triclinic BaGe7As6P6 (P-1, #2) by DFT-r2SCAN → energy of mixing from BaGe7P12 and BaGe7As12 in the R-3 structure 14.36 meV/atom
SrLaRh2N2 (P-4m2), neutral N interstitial, 24-atom cell, from the pure elements by DFT-PBEsol → formation energy 0.98 eV
trigonal Nb2MoCN2 (P3m1, #156) by r2SCAN+rVV10+SOC → density of states within about 0.4 eV of the Fermi level 0.201 states/eV per atom
hexagonal Fe3Ni13 (P-6m2, #187) by DFT-PBEsol → density of states within about 0.4 eV of the Fermi level 1.043 states/eV per atom, spin polarisation near the Fermi level -56.96 %, largest spin moment on one atom 2.829 μB
θ-Al2Cu, Al-site Sb (SbAl), 6.25% Sb doping by DFT-HSE06 → density of states within about 0.4 eV of the Fermi level 0.255 states/eV per atom
CaLaSe2 (I41/amd) by DFT-r2SCAN → density of states within about 0.2 eV of the Fermi level 0.402 states/eV per atom
HfZrFe2Cu (Cc) by DFT-HSE06 → density of states within about 0.4 eV of the Fermi level 0.507 states/eV per atom
monoclinic In6NP3As2 (Cm, #8), neutral In monovacancy (VIn) (site 1 of 6), 36-atom cell, chemical potentials of the pure elements by r2SCAN+D3(BJ)-ATM (remark: doubtful) → formation energy 2.88 eV
tetragonal Co4NiSi5 (P4/m, #83), neutral Co monovacancy (VCo), calculated in a cell of 30 atoms by DFT-PBEsol → density of states within about 0.4 eV of the Fermi level 0.484 states/eV per atom, net spin moment of the cell 0.000 μB, largest spin moment on one atom 0.000 μB
rhombohedral Mg2Au4AgAl (R-3m, #166), neutral Mg monovacancy (VMg), 32-atom cell, chemical potentials of the pure elements by vdW-DF2 (remark: doubtful: it includes the strain energy of another functional's geometry) → formation energy 0.64 eV
trigonal Rh2Ga2Ge (P-3m1, #164), (10-10) face, 7.2-Å-thick slab by MACE-MPA-0 (machine-learned potential) → surface energy 1.30 J/m²
Ga5As2Sb3 (Cm) by r2SCAN+D3(BJ)-ATM → computed widest gap near the Fermi level 0.477 eV, computed gap between filled and empty levels 0.477 eV